Computed values

Within DFT (LDA), SnAg2MgS4 (space group I-4, tetragonal) is found to have a heat of formation of -0.62 eV atom⁻¹.